DFT results

We ran optB88-vdW on the (111) surface of Cs2WBr6 (Fm-3m) (18.3 Å film) and found that its work function Φ is 4.2 eV.

We ran B3PW91 on Si substituting for Ge in GeS2 (I-42d) (1 in 16) and found that its calculated largest energy gap near the Fermi level is 4.153 eV and its calculated occupied-unoccupied gap is 4.153 eV. Experimentally, undoped GeS2 (phase not stated) has a band gap of 3.4 eV.

We ran MACE-MPA-0 (machine-learned potential) on the point defect P(Sb) in SnSb2Te4 (No. 166) (1 in 8) (remark: doubtful: it includes the strain energy of another functional's geometry) and found that its substitutional energy is 1.0 eV.

When Hf2TiSnS4Se4 (C2/m) is calculated with SOGGA (remark: doubtful: it includes the strain energy of another functional's geometry), the E_form is -1.1 eV/atom.

We ran PBEsol+DMFT on Pt substituting for Ni in Co4NiSi5 (P4/m) (1 in 4) and found that its largest long-lived d-shell local moment in the paramagnetic state is 0.271 μ_B and its largest instantaneous d-electron local moment is 1.331 μ_B.

When the (110) surface of Hf2MnRh (P4/mmm) (8.9 Å film) is calculated with DFT-r2SCAN, the density of states within about 0.2 eV of the Fermi energy is 0.521 states/eV per atom, the spin polarization P close to the Fermi level is -32.71 % and the maximum site-projected spin moment is 3.501 μ_B.

We ran DFT-PBEsol on Ba3SrAu2O (No. 71) and found that its E_form is -1.1 eV/atom.

When the (100) facet of Cs2IrClBr5 (No. 107) (14.7 Å film) is calculated with DFT-r2SCAN, the maximum site-projected spin moment is 0.643 μ_B.

We ran PET-OMat-S (machine-learned potential) on NbFeNiGa (No. 119) and found that its E_form is -0.2 eV/atom.

When Ni3Ag3Al2 (No. 25) is calculated with DFT-HSE06, the mean atomic volume is 14 Å³/atom.

When an ultrathin sheet of Pd5BiSe2 (No. 139) (3 layers) is calculated with r²SCAN-L, the density of states within about 0.2 eV of the Fermi energy is 0.578 states/eV per atom.

We ran HSE12 on the point defect S(O) (site 2 of 3) in aluminum tetraoxycarbide (No. 36) (3.12% S) and found that its calculated largest energy gap near the Fermi level is 4.390 eV and its calculated occupied-unoccupied gap is 4.390 eV.